an isolated pair of neutral Ti and Ag atoms, lowest electronic state found, spin-unrestricted
functional: scalar-relativistic Hartree-Fock
remark: unlike r2SCAN's
net number of unpaired spins (0.5 Å apart): 3